Computed values

Mn3Cu3CdAl5 (P4mm) / DFT-PBE / near-Fermi-level density of states (DOS, window half-width ≈ 0.4 eV): 0.468 states/eV per atom / electron spin polarization in an energy window around EF: -20.52 % / highest spin moment of any atom: 2.627 μ_B
SnGeSi4 (P3m1) / DFT-PBE / ΔHf: 0.1 eV atom⁻¹
zinc-blende SnC (F-43m) / PET-OMat-S (machine-learned potential) / bulk modulus B: 119 GPa
NiPd (P-3m1), -0.75% uniaxial strain along [1-100] / DFT-PBE / average transverse strain: 0.271 %
LiSbS2 (C2/c), +1% biaxial strain in the (100) plane / optB88-vdW / theoretical E_gap: 0.0 eV
Ba2ZrTe4 (I4/mmm), -2.4% biaxial strain in the (001) plane, other dimensions held / PET-OMat-S (machine-learned potential) / E_strain: 12.15 meV per atom / half-trace of the in-plane stress tensor (compression negative): -2.198 GPa
Zn8S5Se3 (P3m1) / DFT-PBEsol / theoretical E_gap: 1.5 eV
PtCuAl3 (P-3m1) / EAM (force field) (remark: doubtful: it relaxed to a cell whose proportions differ from the given one's by over 8%) / mean atomic volume: 16 Å³/atom
MnFePtCo (P4mm), -1.5% uniaxial strain along [001] / CHGNet 0.3.0 (machine-learned potential) / E_strain: 0.459 meV per atom / longitudinal stress in uniaxial tension (+) or compression (−): -0.825 GPa
Mg4ZnS5 (C2/m) / DFT-PBEsol / electron band mass: 0.34 mₑ
Ge2Sc2Te5 (P-3m1) / rVV10 / ΔHf: -0.7 eV atom⁻¹
Ag3Cu3Sn2 (Pmm2), -1% biaxial strain in the (100) plane / DFT-PBEsol / mean atomic volume: 16 Å³/atom
SnSi2GeO8 (C2) / DFT-HSE06 / theoretical E_gap: 5.3 eV
MgZnO2 (P-6m2), -1.5% biaxial strain in the (10-10) plane / DFT-PBEsol / c lattice constant: 4.212 Å / density ρ: 4.569 g/cm3 / mean nearest-neighbour (NN) spacing: 2.010 Å / shortest center-to-vertex distance in the O coordination polyhedron: 2.010 Å / maximum distance from O to its first-shell neighbors: 2.106 Å / strain along the (10-10) plane normal: 1.838 %
Li6S2HI (C2), +3% biaxial strain in the (001) plane / PBEsol+D3 / electron band mass: 0.43 mₑ
EuCdZnP2 (P3m1), +3% biaxial strain in the (11-20) plane / DFT-PBEsol / theoretical E_gap: 0.0 eV